A neutral Sc-on-Pd antisite in Sc2PdAg (space group Fm-3m) (32-atom cell) was studied in MS-B86bl, where its density of electronic states g(E) within roughly 0.4 eV on either side of the Fermi level equals 0.792 states/eV per atom.
BaNbO3 (space group No. 194) was studied in GGA-PBEsol, where its density of electronic states g(E) within roughly 0.4 eV on either side of the Fermi level equals 0.216 states/eV per atom.
Within OFR2, Ag substituting for Cu in Ti3Cu2Al (space group P4/mmm) (1 in 8) is found to have a density of electronic states g(E) within roughly 0.4 eV on either side of the Fermi level of 1.059 states/eV per atom.
Within DFT-LDA, Mo(Cr) in C15 TiCr2 (substituted fraction x = 1/16) is found to have a density of electronic states g(E) within roughly 0.4 eV on either side of the Fermi level of 0.718 states/eV per atom.
NiV2Se6 (space group No. 12) was studied in r2SCAN+D3(BJ), where its density of electronic states g(E) within roughly 0.4 eV on either side of the Fermi level equals 0.302 states/eV per atom.
Pt(Ni) in Hf2NiAsP (space group No. 194) (substituted fraction x = 1/6) was studied in HSE, where its density of electronic states g(E) within roughly 0.4 eV on either side of the Fermi level equals 0.170 states/eV per atom.
Within GGA-PBEsol, Ti(Ta) (site 3 of 3) in ordered Ta0.75Nb0.25C (space group No. 166) (doped with 16.7% titanium) is found to have a density of electronic states g(E) within roughly 0.4 eV on either side of the Fermi level of 0.315 states/eV per atom.
Within GGA-PBEsol, Sr3RuFe2O9 (space group No. 164) is found to have a density of electronic states g(E) within roughly 0.4 eV on either side of the Fermi level of 0.408 states/eV per atom, a spin polarization P close to the Fermi level of 23.32 % and a maximum local spin moment of 2.837 Bohr magnetons.
Within HSE12, Hf substituting for In in Nb3In (space group Pm-3n) (1 in 8) is found to have a density of electronic states g(E) within roughly 0.4 eV on either side of the Fermi level of 0.811 states/eV per atom.
Within GGA-PBEsol, Al(Si) (next to 3 Co, 5 Hf and 1 Si) in Hf3CoSi3 (space group No. 12) (substituted fraction x = 1/18) is found to have a density of electronic states g(E) within roughly 0.4 eV on either side of the Fermi level of 0.519 states/eV per atom.
Within GGA-PBEsol, V(Pd)^0 (next to 4 La and 8 Pd) in LaPd6Te2 (space group No. 8) (supercell size: 36 atoms) is found to have a density of electronic states g(E) within roughly 0.4 eV on either side of the Fermi level of 0.499 states/eV per atom.
Within GAM, Sn(Sb) in AuSb (space group No. 166) (substituted fraction x = 1/14) is found to have a density of electronic states g(E) within roughly 0.4 eV on either side of the Fermi level of 0.453 states/eV per atom.